formula, case, functional, remark, result
an interstitial O2 molecule in amorphous InGaZnO4 of low density (5.53 g/cm³), "at a site beside a void where it rests at charge 0 as a triplet O2 molecule, with O bonded to no metal, and O bonded to no metal", DFT-HSE06, "a learned potential made the glass; not checked against measurements, and a related check on crystals missed; one site in one model", effective U of the defect -0.44 eV
"NH₂/NH-terminated β-Si₃N₄(0001) (6.0 NH₂ nm⁻², 6.0 NH nm⁻²)", "band of the Si-N stretch of NH2 bonded to Si (mixed with the motion of the slab's own bonds; 2 modes per cell) at the reacting site before the step N-H* + SiMe2(NMe2)2 → N-SiMe(NMe2)2* + CH4, cell area 1.5 nm²", rev-vdW-DF2, such values missed their lab check in r2SCAN+rVV10, ω_harm (intensity-weighted mean) 811 1/cm
CH3C(C)C adsorbed on Rh(111), -, RPBE//rev-vdW-DF2, the same calculation in rev-vdW-DF2 missed its lab check, formation energy w.r.t. CH₄(g) + H₂(g) 5.46 eV
2H-AlN, "Mg interstitial (Mgᵢ), q = +2, without phonon-carrier scattering, orientational average", PBEsol (partly with r2SCAN force constants) + T-matrix and Boltzmann transport, the same calculation in r2SCAN missed its lab check on dopants that give free carriers; the defect's scattering is probably a little low, "defect concentration giving ΔκL/κL,0 = −10% at room temperature 7.5e+18 cm⁻³; defect concentration giving ΔκL/κL,0 = −50% at room temperature 1.1e+20 cm⁻³"
"vacancy-compensated La-doped Pca2₁ Hf₀.₅Zr₀.₅O₂, La on 6.25% of cation sites and vacancies on 1.56% of O sites", "(001) film with εxx = εyy = +3% in the film plane, one Hf₁₅Zr₁₅La₂O₆₃ SQS supercell, homogeneous reversal via space group Pbcm, O atoms traversing the cation planes", r2SCAN+rVV10, this method missed its lab check; real films switch at far lower fields, "intrinsic switching field from the maximum slope of the energy path, forward 15.5 MV/cm; intrinsic coercive field for backward switching, from the steepest slope of the energy path 14.9 MV/cm"
surface reaction cyclo[C(CH₂CH₃)(SiH₃)CHCHCHCH]* → cyclo[C(CH₂CH₃)(SiH₂)CHCHCHCH]* + H* over the Si-terminated (111) plane of CoSi₂, -, RPBE//rev-vdW-DF2, not checked against measurements, reaction energy with each species adsorbed separately -0.56 eV
gaseous tetrakis(dimethylamino)silane (Si(NMe2)4), "N atom (bonded to 2 C and Si; one of 4 alike), molecule in isolation", PBEsol ΔSCF on r2SCAN+rVV10 geometries, -, "N 1s binding energy (referenced to the vacuum level, calibrated to one measured line) 403.72 eV; EB(N 1s) − EB(N 1s of N bonded to 3 H in gas-phase NH₃) -1.80 eV"
adsorbate-free monoclinic HfO₂(1̄11) surface, "ordered monolayer of the amine C4H11N (R-NH2 → RNH2*, R = butyl), molecular coverage 2.29 nm⁻², 1 per periodic cell", r2SCAN+rVV10 on rev-vdW-DF2 geometries, not checked against measurements, reaction energy per molecule relative to the uncoated surface and gas-phase molecules (negative = favorable) -1.85 eV